Computed values

formula & symmetry & case & functional & remark & result \\
\hline
CdCa$_{2}$O$_{3}$ & #71 & - & hybrid DFT (HSE06) & - & volume 13.5 Å³ per atom \\
TiTa$_{2}$Ba$_{3}$O$_{9}$ & #164 & - & SevenNet-l3i5 (machine-learned potential) & - & volume 13.9 Å³ per atom \\
Cu$_{3}$Ti$_{2}$Ta$_{2}$ & #156 & - & PET-OMAD-S (machine-learned potential) & - & B$_{0}$ 154 GPa \\
Ca4PdN2 & Cmcm & Ba substituting for Ca (4-fold site), 1 in 16 & hybrid DFT (HSE06) & - & energy of substitution 0.62 eV \\
Hf$_{3}$Sr$_{3}$HO$_{8}$ & #1 & dopants close together & BEEF-vdW & doubtful: it includes the strain energy of another functional's geometry & energy change ΔE on forming the pair from isolated defects -0.929 eV \\
Cu$_{2}$Pt$_{2}$Co & #160 & (11$\bar{2}$0) surface, d$_{slab}$ = 5.3 Å & hybrid DFT (HSE06) & - & DOS near E$_{F}$ (about ±0.2 eV) 0.242 states/eV per atom; near-E$_{F}$ spin polarization 4.56 %; max. atomic spin moment m$_{s}$ 2.397 μ_B \\
AgK$_{2}$Rb$_{3}$Sb$_{2}$ & #166 & - & MACE-MPA-0 (machine-learned potential) & - & C44 2.89 GPa; ν$_{H}$ 0.325; isotropic aggregate V$_{P}$ 2.579 km/s; aggregate shear-wave velocity V$_{S}$ 1.313 km/s; elastic Debye temperature θ$_{D}$ 128.2 K \\
Mo2V2S5Te3 & P3m1 & neutral V-on-Mo antisite (next to 6 Te), 36-atom cell, from the pure elements & DFT (r2SCAN) & doubtful: it includes the strain energy of another functional's geometry & E$_{form}$ 0.00 eV \\
AlCu$_{3}$ & #71 & - & DFT (PBEsol) & - & volume 12.0 Å³ per atom \\
TiPo & #194 & (11$\bar{2}$0) surface, d$_{slab}$ = 3.7 Å & hybrid DFT (HSE06) & doubtful: it includes the strain energy of another functional's geometry & surface formation energy 0.36 J/m^2 \\
Al$_{2}$CdS$_{3}$Se & #1 & neutral Cd-on-Al antisite (Cd$_\text{Al}$) (site 1 of 2), supercell of 35 atoms & N12 & - & M$_{tot}$ per cell 1 μ_B; max. atomic spin moment m$_{s}$ 0.154 μ_B \\
A15 SnNb$_{3}$ & #223 & Ni substituting for Sn (Ni$_\text{Sn}$), site fraction 1/8 & DFT (LDA) & doubtful: it includes the strain energy of another functional's geometry & energy of substitution 1.26 eV \\